First-principles data

We ran r²SCAN on ordered Hf$_{0.75}$Ti$_{0.25}$C (space group Cmce) and found that its mean interatomic distance between hafnium and its 6 nearest neighbouring atoms is 2.336 Å.

We ran r²SCAN on HfTi$_2$N$_3$ (space group C2/m) and found that its mean interatomic distance between hafnium and its 6 nearest neighbouring atoms is 2.187 Å.

We ran r²SCAN+rVV10 on ReHf<sub>2</sub>S<sub>3</sub>Se<sub>2</sub>Te (space group Cm, no. 8) and found that its mean interatomic distance between hafnium and its 6 nearest neighbouring atoms is 2.643 Å and its mean interatomic distance between rhenium and its 6 nearest neighbouring atoms is 2.500 Å.

We ran r²SCAN on ordered Hf$_{0.5}$Zr$_{0.5}$GeO$_4$ (space group P-1) and found that its mean interatomic distance between hafnium and its 6 nearest neighbouring atoms is 2.070 Å.

When Hf3Pt2Se10 (space group C2/m) is calculated with HSE06+D3, the mean interatomic distance between hafnium and its 6 nearest neighbouring atoms is 2.654 Å.

When TiHfZrTaSe$_8$ (space group P2/m) is calculated with r²SCAN+D3(BJ), the mean interatomic distance between hafnium and its 6 nearest neighbouring atoms is 2.645 Å and the mean interatomic distance between zirconium and its 6 nearest neighbouring atoms is 2.662 Å.

When Hf2NbTe6 (space group C2/m) is calculated with r²SCAN+D3(BJ), the mean interatomic distance between hafnium and its 6 nearest neighbouring atoms is 2.865 Å.

We ran HSE06+D3 on ordered Hf$_{0.5}$Zr$_{0.25}$Ti$_{0.25}$Se$_2$ (space group C2/m) and found that its mean interatomic distance between hafnium and its 6 nearest neighbouring atoms is 2.653 Å and its mean interatomic distance between zirconium and its 6 nearest neighbouring atoms is 2.672 Å.